Calculated properties

* cubic SnGe3Se4 [Pm-3m]: rev-vdW-DF2 (remark: doubtful: the cell and its end members may not have kept one structure) formation energy referenced to the Fm-3m phases of SnSe and GeSe 24.27 meV/atom